DFT results

Within DFT-PBEsol, ordered Al0.75In0.25As0.25Sb0.75 (space group R3m) is found to have a hole conductivity effective mass (directional harmonic mean) of 0.154 mₑ, a Voigt–Reuss–Hill shear modulus of 28.25 GPa, a VRH Young's modulus of 72.24 GPa, a highest zone-center phonon frequency of the computed cell of 329.5 cm-1, a mixing enthalpy with respect to P-43m In4AsSb3 and P-43m Al4AsSb3 of 6.452 meV atom⁻¹ and a Voigt-Reuss-Hill Poisson ratio ν_VRH of 0.279.

In2Al8P5As5 (space group Cm) was studied in DFT-r2SCAN, where its hole conductivity effective mass (directional harmonic mean) equals 0.424 mₑ.

Be1 Mg1 O2 (space group Cm) was studied in DFT-PBE, where its hole conductivity effective mass (directional harmonic mean) equals 1.168 mₑ, its Voigt–Reuss–Hill shear modulus equals 61.15 GPa, its VRH Young's modulus equals 161.0 GPa, its highest zone-center phonon frequency of the computed cell equals 816.9 cm-1, its mixing enthalpy with respect to P63mc BeO and P63mc MgO equals 148.0 meV atom⁻¹ and its Voigt-Reuss-Hill Poisson ratio ν_VRH equals 0.317.

ordered W0.25Mo0.75Te2 (space group Pmm2) was studied in DFT-r2SCAN (remark: doubtful), where its hole conductivity effective mass (directional harmonic mean) equals 1.371 mₑ.

Within DFT-r2SCAN, B2 N1 P1 (space group R3m) is found to have a hole conductivity effective mass (directional harmonic mean) of 0.289 mₑ.

Within DFT-PBEsol, As1 Cs2 H4 O8 P1 (space group Pm) (remark: doubtful) is found to have a hole conductivity effective mass (directional harmonic mean) of 5.438 mₑ.

Within r²SCAN+D3(BJ), monoclinic InSe is found to have a hole conductivity effective mass (directional harmonic mean) of 0.317 mₑ. Experiment gives InSe (hexagonal) a hole mass of 0.5 m_e (in the basal plane).

Within DFT-PBEsol, ordered Hf0.5Zr0.5GeO4 (space group Pm) is found to have a hole conductivity effective mass (directional harmonic mean) of 2.165 mₑ.

MnS2 (space group P-1) was studied in DFT-PBE (remark: doubtful: the gap is so narrow that the bands may be inverted), where its hole conductivity effective mass (directional harmonic mean) equals 1.137 mₑ.

CdTeMoO6 (space group P-421m) was studied in DFT (LDA), where its hole conductivity effective mass (directional harmonic mean) equals 1.599 mₑ.

Within DFT-PBEsol, Na9 P1 Sb2 (space group Immm) (remark: doubtful) is found to have a hole conductivity effective mass (directional harmonic mean) of 0.172 mₑ.

ordered ZnTe0.5Se0.25S0.25 (space group P-42m) was studied in PBEsol+D3(BJ), where its hole conductivity effective mass (directional harmonic mean) equals 0.222 mₑ, its Voigt–Reuss–Hill shear modulus equals 22.93 GPa, its VRH Young's modulus equals 60.80 GPa, its highest zone-center phonon frequency of the computed cell equals 291.7 cm-1, its mixing enthalpy with respect to P-43m Zn4Te3Se and P-43m Zn4SeS3 equals 29.06 meV atom⁻¹ and its Voigt-Reuss-Hill Poisson ratio ν_VRH equals 0.326.

A two-dimensional crystal of Pb1 Se1 (space group Cmcm) (2 layers) was studied in GLLB-SC (remark: doubtful), where its hole conductivity effective mass (directional harmonic mean) equals 0.178 mₑ.

Within DFT (LDA), ordered Ge1.5Sn0.5SiN4 (space group P1) (remark: doubtful) is found to have a hole conductivity effective mass (directional harmonic mean) of 1.317 mₑ.

Within PBEsol+D3, ordered Sn0.25Si0.75SSe (space group P1) (remark: doubtful) is found to have a hole conductivity effective mass (directional harmonic mean) of 1.366 mₑ.

Within rev-vdW-DF2, a two-dimensional crystal of Bi1 Ge1 Sb1 Te4 (space group R3m) (2 layers) is found to have a hole conductivity effective mass (directional harmonic mean) of 0.289 mₑ.